Computed values

Q: What does DFT-HSE06 give for the $\mathrm{Pd_{i}}^{0}$ defect in Ca$_{2}$Pd$_{9}$Sb$_{4}$ (P$\bar{3}$m1) (simulation box of 45 atoms)?
A: The N(E) within ~0.4 eV of E$_{F}$ is 0.367 states/eV per atom.

Q: What does DFT-r2SCAN give for Ti$_{5}$MoC$_{6}$ (C2/m)?
A: The minimum interatomic distance is 2.155 Å.

Q: What does DFT-r2SCAN give for the $\mathrm{Al_{Si}}$ defect (site 2 of 2) in LaThPt$_{4}$Si$_{4}$ (C2/m) (substituted fraction x = 1/12)?
A: The cell parameter a is 5.982 Å, the cell length b is 9.819 Å, the c is 6.259 Å, the ⟨d⟩ from the doped site to its 5 NNs is 2.561 Å and the volume change per atom is 1.353 %.

Q: What does r2SCAN+D3(BJ) give for Te substituting for S (6-fold site) in ikunolite (Bi4S3) (R-3m) (1 in 12)?
A: The substitution energy is 0.9 eV.

Task: estimate the MACE-MPA-0 (machine-learned potential) result for the $\mathrm{Co_{Fe}}$ defect (next to 1 Al and 13 Fe) in Fe$_{8}$Al (I4/mmm) (substituted fraction x = 1/24).
Answer: substitution energy -0.1 eV

Task: estimate the DFT (LDA) result for the (110) Sn$_{3}$Te surface (P4/mmm) (film 9.2 angstroms in thickness).
Answer: work function φ 4.3 eV

Task: estimate the DFT-r2SCAN result for the (10$\bar{1}$0) cesium dibromoiodide surface (R$\bar{3}$m) (film 14.8 angstroms in thickness).
Answer: calculated band gap E$_{g}$ 2.1 eV

Task: estimate the r2SCAN+rVV10 result for HgPH3 (P21/m).
Answer: median optical transition energy 4.710 eV

Q: What does r2SCAN+SOC give for a neutral Ti-on-Pd antisite in TiPdCuIn (F-43m) (32-atom cell, from the pure elements) (remark: doubtful: it includes the strain energy of another functional's geometry)?
A: The formation enthalpy is 2.0 eV.

Task: estimate the DFT-HSE06 result for the (100) CaIrB surface (C2/m) (film 7.0 angstroms in thickness).
Answer: work function φ 3.8 eV

Task: estimate the r2SCAN+D3(BJ) result for a sheet of InSbTe3 (Pnma) (3 layers).
Answer: mean distance to the closest neighbouring atom 2.822 Å, vertical distance between the top and bottom atoms 20.23 Å and avg. interlayer spacing 7.339 Å

Task: estimate the PET-MAD-S 1.6 (machine-learned potential) result for La$_{2}$IrPd (P2$_{1}$/m) (remark: without LO-TO splitting).
Answer: highest-frequency Γ mode without LO–TO splitting 141 1/cm